Task: estimate the HSE result for interstitial C near the interface of amorphous HfO2 on amorphous InGaZn4O7 (0.4 Å into the amorphous HfO2 from interface 2, bonded to 3 O at charge +4, bonded to 2 O + 1 Zn at charge +2) (remark: one site in one model; a metastable level; not converged with the cell's size; this method missed its lab check; includes rebonding).
Answer: vertical level above valence band of amorphous InGaZn4O7 (charge +2 to +3) 0.20 eV, relaxation energy after the vertical transition (charge +2 to +3) 1.90 eV and mass-weighted displacement ΔQ between the charge states (+3/+2) 11.5 amu^½ Å